{"compound": "K2La2Si3CO12", "space_group": "Pm, no. 6", "method": "SevenNet-0 (machine-learned potential)", "remark": "doubtful: the cell and its end members may not have kept one structure", "mixing energy relative to KLaC2O6 and KLaSi2O6 in the Pmn21 structure [meV/atom]": 1.204}
{"compound": "K2La2SiC3O12", "space_group": "Pm, no. 6", "method": "SevenNet-0 (machine-learned potential)", "remark": "doubtful: the cell and its end members may not have kept one structure", "mixing energy relative to KLaC2O6 and KLaSi2O6 in the Pmn21 structure [meV/atom]": 36.47}